[r2SCAN+SOC] Sc4RhPd3(110) (P4/mmm), t_film = 4.5 Å: workfunction = 3.48 eV
[DFT-LDA] orthorhombic silver gallium sulfide, Cl dopant on a S site (Cl_S) (site 2 of 2), 1 of 16 replaced: cell spin magnetic moment = 0.926 Bohr magnetons, maximum site-projected spin moment = 0.424 Bohr magnetons
[MACE-MPA-0 (machine-learned potential)] Ti5MoN6 (I4/mmm): GH = 116.3 GPa, VRH-averaged elastic modulus E = 296.4 GPa, highest zone-center phonon frequency of the computed cell = 634.0 cm^-1, mixing energy relative to MoN and TiN in the Pm-3m structure = -39.27 meV atom⁻¹, isotropic Poisson ratio (VRH) = 0.274, polycrystalline P-wave velocity = 8.686 km/s
[r²SCAN] LaSF (lanthanum fluorosulfide) (Pnma), O dopant on a F site (O_F), 1 of 8 replaced: length of lattice vector a = 6.836 Å, cell length b = 4.239 Å, c lattice constant = 9.388 Å, ⟨d⟩ from the doped site to its 3 NNs = 2.358 Å, per-atom volume change ΔV/V0 = 0.200 %